Compound & Space group & System & Method & Remark & Result \\
\hline
O_i in a-In-Ga-O (In:Ga = 3:1) & - & at a site where it rests at charge 0 as a peroxide ion, with O bonded to Ga at 1.95 Å, In at 2.22 Å, and O bonded to Ga at 1.93 Å, In at 2.33 Å & HSE06 (relaxed in HSE06) & a learned potential made the glass; not checked against measurements, and a related check on crystals missed; one site in one model & effective two-electron correlation energy (U_eff) -0.83 eV \\
zinc-blende AlP & F-43m & S on P's site, charge +1, no free-carrier scattering, 1e20 defects/cm³ & HSE06 (partly with r²SCAN force constants) + T-matrix and Boltzmann transport & the same calculation in r2SCAN missed its lab check on dopants that give free carriers; the defect's scattering is probably a little low & mean defect scattering rate of 1 THz phonons 0.0027 ns⁻¹; mean defect scattering rate of 1.5 THz phonons 0.016 ns⁻¹; mean defect scattering rate of 2 THz phonons 0.062 ns⁻¹; mean defect scattering rate of 3 THz phonons 0.80 ns⁻¹; mean defect scattering rate of 4 THz phonons 4.4 ns⁻¹; mean defect scattering rate of 6 THz phonons 3.8 ns⁻¹ \\
YCI & C2/m & r2SCAN structure, axes b < a < c & HSE06 + Boltzmann transport with a constant relaxation time & the same calculation in r2SCAN missed its lab check on Hall coefficients for a constant mean free path; without dispersion, so weakly bound layers or chains may lie too far apart; so anisotropic that a polycrystal's value can lie far from the mean; numerically unsure, as it hardly conducts in one direction & direction-averaged initial slope dρ_H/dB of the ordinary Hall resistivity at 295 K (negative if electron-like) 17.6 ×10⁻¹⁰ m³/C \\
reaction AsH$_2$(CH=CH2)(g) + e⁻ → AsH$_2$(g) + C$_2$H$_3$⁻(g) & - & - & CCSD(T)//ωB97X-D3(BJ) & not checked against measurements & minimum energy thermochemically required for the reaction at 0 K 2.34 eV \\